Simulation summary

Task: estimate the r2SCAN result for TiIrPtZn (I-4m2).
Answer: relative increase in electrical resistivity with temperature at 300 K 0.36 % per K, specific electrical resistance at 77 K 1.6 μΩ·cm, resistivity of a 8 nm nanowire along the most favorable of the three axes at 300 K 5.9 μΩ·cm, 300 K current-weighted mean free path of conduction electrons 13 nm, τ_Drude (300 K) 18 fs and Wiedemann–Franz estimate of κ_e at T = 300 K 73 W/(m K)